DFT results

Crystal & Space group & Case & measured & Functional & Remark & Result \\
\hline
tetragonal TiNi2Al5 & I4/mmm & He_i^0, 32-atom supercell, elemental reference states & - & r2SCAN+rVV10 & - & defect formation enthalpy ΔHf 5.18 eV \\
cubic PbF3(001) & Fm-3m & 9.0 Å thick film & - & LDA & doubtful: it includes the strain energy of another functional's geometry & surface energy γ 0.21 J/m^2 \\
hexagonal YCuZn & P-62m & - & - & PET-MAD-S 1.6 (machine-learned potential) & - & GH 34.35 GPa; Hill Young's modulus EH 89.39 GPa; second-order elastic constant C11 113.4 GPa; second-order elastic constant C12 41.30 GPa; second-order elastic constant C13 66.68 GPa; second-order elastic constant C33 100.1 GPa \\
MgFe6Ge4 & R-3m & - & - & PBEsol & - & vt (polycrystal) 2.828 km/s; elastic Debye temperature θD 405.0 K \\
tetragonal YbSi3 & I4/mmm & V_Yb^0 (12-fold site), cell size N_atoms = 64 & - & r2SCAN+D3(BJ) & doubtful & average DOS within approximately ±0.4 eV of the Fermi level 0.772 states/eV per atom \\
ScMoB2 & Amm2 & neutral B vacancy (8-fold site), 28-atom cell & - & HSE12+SOC & - & average DOS within approximately ±0.4 eV of the Fermi level 0.295 states/eV per atom \\
monoclinic Sc2CoSi2(010) & C2/m & 5.9 Å thick film & - & r2SCAN & - & surface energy γ 2.14 J/m^2 \\
tetragonal PtNiGe & P4/nmm & V_Ni^0, cell size N_atoms = 24 & - & AM05+SOC & - & average DOS within approximately ±0.4 eV of the Fermi level 0.244 states/eV per atom \\
LiSbS & P21/m & (010) surface, 19.6 Å film & - & r2SCAN & doubtful: the cells may differ in a second way, such as a distortion that only some of them made, so their differences needn't come from the stated change & surface energy γ 0.45 J/m^2 \\
monoclinic V2Sn3Se10 & C2/m & - & - & HSE12s & - & computed energy gap 0.00 eV \\
CsAuTe & - & slab model of the (001) surface, ~14 Å thick, outermost Cs replaced by Rb & - & HSE12s & - & electron affinity 2.50 eV \\
kesterite Cu2ZnSnS4 & - & P_S, 1-in-16 replacement & - & HSE06 & - & computed largest eigenvalue gap in the neighborhood of the Fermi level 1.095 eV; computed E_LUMO − E_HOMO 0.000 eV \\
tetragonal SrZn4Ge3 & P4/mmm & Hf_Sr, 25% Hf substitution & - & PBEsol & - & average DOS within approximately ±0.4 eV of the Fermi level 0.263 states/eV per atom \\
TiMn2Ga3 & - & slab model of the (100) surface, t_film ≈ 8 Å, surface ∥ parent {110}_tet & - & PBEsol & doubtful & average DOS within approximately ±0.2 eV of the Fermi level 0.694 states/eV per atom; spin polarisation in the vicinity of the Fermi level -9.48 %; maximum atom-resolved spin moment 3.001 μ_B \\
Mo2STe3 & P3m1 & neutral O interstitial, 24-atom cell & - & LDA & - & computed E_LUMO − E_HOMO 0.000 eV \\
tetragonal Na2MnSnSe4 & I-4 & Ga_Sn, 1-in-4 replacement & - & MS1 & doubtful: the moment doesn't fit the electron count, so bands are partly filled on this k-mesh & total spin moment ms of the cell 0.586 μ_B; maximum atom-resolved spin moment 4.249 μ_B \\
post-perovskite MgGeO3 & Cmcm & Ti_Mg, 1-in-6 replacement & - & vdW-DF-C09 & doubtful: the moment doesn't fit the electron count, so bands are partly filled on this k-mesh & total spin moment ms of the cell 1.625 μ_B; maximum atom-resolved spin moment 1.286 μ_B \\
tetragonal Ir2CuO6(100) & P42/mnm & 8.9 Å thick film & - & r2SCAN & - & average DOS within approximately ±0.2 eV of the Fermi level 0.604 states/eV per atom \\
monoclinic Sc6GeSe2S3(010) & C2/m & 5.6 Å thick film & - & LDA & - & E_vac − EF 3.37 eV \\
trigonal Co2AuCuSn4(10-10) & P-3m1 & 10.5 Å thick film & - & optB88-vdW & - & E_vac − EF 4.45 eV \\
monoclinic Mo15Si2Sb10 & Cm & close dopant pair & - & r2SCAN & - & unit cell dimension a 14.14 angstrom; unit-cell parameter b 10.14 angstrom; unit-cell parameter c 9.986 angstrom; shortest Si···Si pair distance d_min 3.323 angstrom \\
tetragonal SrHfO3 & I4/mcm & Rh substituting for Sr, 1 in 6 & undoped SrHfO3 (cubic perovskite, Pm-3m): band gap 6.1 eV & HSE06 & - & computed largest eigenvalue gap in the neighborhood of the Fermi level 2.033 eV; computed E_LUMO − E_HOMO 1.506 eV; total spin moment ms of the cell 3 μ_B; maximum atom-resolved spin moment 2.478 μ_B \\
rhombohedral LuTlS2 & R-3m & Cd_Tl, 1-in-7 replacement & - & HSE06 & - & computed largest eigenvalue gap in the neighborhood of the Fermi level 0.504 eV; computed E_LUMO − E_HOMO 0.278 eV; total spin moment ms of the cell 1 μ_B; maximum atom-resolved spin moment 0.313 μ_B \\
LaVO4 & I41/a & neutral O interstitial, 48-atom cell, from the pure elements & - & PBEsol & - & defect formation enthalpy ΔHf 1.28 eV \\